First-principles data

otherwise Cl-passivated Si(001)-2×1 surface, reaction GaCl3(g) → GaCl2* + Cl* (dissociative adsorption) at the two atoms of one dimer (bare Si and bare Si), periodic surface cell, 2.36 nm²; r2SCAN+rVV10 (remark: not checked against measurements); adsorption energy prior to reaction, negative for binding: -1.10 eV; energy change on going from the separated reactants to the product: -2.44 eV
amorphous SiO2 with 2.1 OSiMe3 and 2.1 OH per nm², etch step (*O)3Si(OSi(CH3)3) + HCl(g) → (*O)2SiCl(OSi(CH3)3) + *OH (HCl breaking the Si-O back bond), at the Si that starts bonded to O at 1.59, O at 1.61, O at 1.65 and O at 1.65 Å, whose 1.65 Å bond breaks, 1.45 nm² cell; HSE06-D3(BJ)//r2SCAN+rVV10 with a CCSD(T) cluster correction (remark: not checked against measurements; one patch of a glass that a learned potential made; one site of one small amorphous model); pre-reaction adsorption energy (negative = favorable): -0.35 eV; E_rxn (product minus isolated reactants): -0.81 eV